DFT results

Within r2SCAN, La3Pt2Si3 in Cmcm is found to have a crystal density of 7.93 g/cm³, an energy above the lowest-energy combination of other phases of 20 meV per atom, an atomisation energy per atom of 5.77 eV atom⁻¹ and a total DOS at the Fermi energy of 0.37 per eV per atom.
Sc2Zr3O9 (scandium zirconium oxide) in #12 was studied in r²SCAN+rVV10, where its crystal density equals 4.46 g/cm³, its energy above the lowest-energy combination of other phases equals 345 meV per atom and its atomisation energy per atom equals 7.21 eV atom⁻¹.
Within r2SCAN, ReSbO6 in #225 is found to have a crystal density of 6.16 g/cm³ and an atomisation energy per atom of 4.85 eV atom⁻¹.
Within r²SCAN+rVV10, Cd5TeSe4 in #82 is found to have a crystal density of 5.65 g/cm³, an energy above the lowest-energy combination of other phases of 5 meV per atom and an atomisation energy per atom of 2.68 eV atom⁻¹.
Within r²SCAN+U, Sr7Cu16NbO24 (strontium copper niobium oxide) in #1 is found to have a crystal density of 5.50 g/cm³ and an energy above the lowest-energy combination of other phases of 115 meV per atom.
Within r2SCAN, Ga5As3Te3 in #7 is found to have a crystal density of 5.43 g/cm³, an energy above the lowest-energy combination of other phases of 14 meV per atom and an atomisation energy per atom of 3.10 eV atom⁻¹.
Within r2SCAN, Sm3Fe2Ge7 (samarium iron germanide) in #65 is found to have a crystal density of 7.74 g/cm³, an energy above the lowest-energy combination of other phases of 51 meV per atom and a total DOS at the Fermi energy of 0.47 per eV per atom.
Within r²SCAN+rVV10, KNa2GdI6 in C2 is found to have a crystal density of 3.97 g/cm³, an energy above the lowest-energy combination of other phases of 21 meV per atom and an atomisation energy per atom of 3.17 eV atom⁻¹.